Simulation summary

According to rev-vdW-DF2, the reaction CH3OH* → CH3* + OH* on Ru(10-15) precovered with 1.8 acac per nm² (1.69 nm² cell, acac: acetylacetonate) (remark: the barrier may be too high, as the path starts above the reactants' lowest state) has a r(C···O) of the scissile bond in the transition structure of 1.94 Å, an imaginary frequency of the transition state (magnitude, rigid slab) of 576 cm-1, a total net Bader charge of the adsorbed species in the TS geometry of -0.18 e and a zero-point energy contribution to the forward activation barrier of -0.13 eV. At the PBEsol on HSE06 geometries level, a Ta-on-Zr substitution neighboring a Cl-on-O substitution (Ta(Zr)–Cl(O)) in monoclinic ZrO2 (charge 0, spin 1, on the O site with 3 Zr at a mean 2.09 Å, about C1 symmetry, nucleus: Ta with 6 O at 2.10 to 2.22 Å and 1 Cl at 2.36 Å, part of the defect and with the most spin) shows a spin density integrated over the atom's Voronoi cell of 0.969 electrons. According to DFT (PBEsol), the band of the rock of CH3 bonded to N (the highest in wavenumber of 4 such; one mode per cell) at the reacting site after the step SiMe3(NMe2) → SiMe3* + NMe2* on Mo(110) (clean) (1.1 nm² cell) (remark: such values missed their lab check in r2SCAN+rVV10; the product may have lower forms) has a harmonic normal-mode frequency of 1147 cm-1. According to binary-encounter-Bethe (BEB) theory on Hartree-Fock orbitals with an ωB97M-V threshold, gaseous SiMe3(StBu) (name: (tert-butanethiolato)trimethylsilane) (remark: this method missed its lab check) has a σ_max (total electron-impact ionization) of 26.0 Å². According to HSE06 on r²SCAN geometries, P63mc GaN containing 2.7×10²¹ cm⁻³ of Zr_Ga substitutional defects (6.25% of Ga sites) (periodic array of neutral dopants, at the undoped r2SCAN lattice, no spin-orbit coupling) (remark: not checked against measurements; dopant states pin the Fermi level, so the carrier count is an estimate) has an EF relative to the CB edge of 1.595 eV. At the rev-vdW-DF2//r²SCAN+rVV10 level, the etch step *InCl + HCl(g) → *InCl-Cl + H (on 1 As) (HCl splitting its H-Cl bond; once the site has reacted with 1 HCl) on bare In0.5Ga0.5As(110) (1.46 nm² cell) (remark: not checked against measurements; the alloy is an ordered stand-in) shows an initial-state adsorption energy Ead (negative for binding) of -0.58 eV. At the HSE06 hybrid DFT level, a missing O atom neighboring a Zr-on-La substitution (v(O)–Zr(La)) in hexagonal La2O3 (P-3m1, No. 164) (in its lowest form at each charge) (remark: the supercell may bias an open shell's anisotropy; a charge isn't stable at this strain; not checked against measurements) shows a CTL (+3/+2) referenced to the valence band edge, +2% in-plane biaxial strain on (001) of 4.041 eV. At the r²SCAN with a full core hole level, an O atom (of a hydroxyl; neighbours Ga at 1.88 Å (which has 4 O), Zn at 2.17 Å (4 O); H at 0.972 Å; 0.97 Å from the defect) at interstitial H (charge +1; as a hydroxyl; nearest metals Ga at 2.4 Å, Zn at 2.7 Å, Zn at 2.9 Å, Zn at 2.9 Å and Ga at 3.1 Å) in amorphous InGaZnO4 with a low mass density of 5.24 g cm⁻³ (1 eV broadening, energy scale calibrated to ZnO's measured peak) (remark: not checked against measurements; a learned potential made the glass) shows a σ_abs at the only O K-edge peak of 1.61 Mb. According to HSE06 on r²SCAN geometries, an O atom (of a hydroxyl; neighbours Ga at 1.92 Å (which has 4 O), In at 2.14 Å (5 O); H at 1.007 Å; 1.01 Å from the defect) at interstitial H (charge -1; as a hydroxyl; nearest metals Ga at 2.3 Å, Ga at 2.5 Å, In at 2.5 Å, In at 3.2 Å and In at 3.2 Å) in amorphous In-Ga oxide (In:Ga = 1:1) (remark: such values missed their lab check; a learned potential made the glass; metals trap two of the electrons, and in HSE06 such forms are almost never as stable as charge +1; includes a lasting rearrangement of the glass) has a ¹⁷O quadrupole coupling constant (C_Q) of 5.58 MHz and an asymmetry parameter η of the electric field gradient tensor of 0.69. According to rev-vdW-DF2, IrF6* dissociation to IrF5* + F* on F/Ir(211) with an initial coverage of 11.0 F atoms/nm² (1.09 nm² cell) (remark: this method missed its lab check on clean surfaces' barriers; the barrier may be too high, as the path starts above the reactants' lowest state; the layer rearranges into a higher form than its reference, and a lower one may exist; a lower path, on which other bonds change too, may exist) has an ETS relative to the gas-phase reactant of 0.31 eV. At the RPBE//rev-vdW-DF2 level, H loss from CoH(PF3)4* to give Co(PF3)4* and H* on the Si-terminated (111) facet of CoSi2 already carrying 5.4 Cl adatoms per nm² (1.49 nm² cell) (remark: only an estimate, as no saddle converged; the reactant is unbound in this method, so this means little) shows an activation barrier relative to the adsorbed reactant of 1.08 eV. According to HSE06 hybrid DFT, La on Hf's site next to Sc on Hf's site in monoclinic HfO2 (P21/c) (charge -1, spin 1/2, about C1 symmetry, nucleus: O with 1 O at 2.11 Å, 3 Hf at 2.16 to 2.18 Å and 1 Sc at 2.63 Å, 2.11 Å from the atom with the most spin) (remark: this charge is never the stable one) has an isotropic ¹⁷O hyperfine constant A_iso of -79.6 MHz, an anisotropic part b of the ¹⁷O hyperfine interaction (A∥ = a_iso + 2b) of -75.0 MHz, a CQ(¹⁷O) of -6.80 MHz, a ηQ of 0.16, a spin density integrated over the atom's Voronoi cell of 0.458 electrons and a s-projected spin magnetization within the atom's PAW sphere of 0.013 electrons.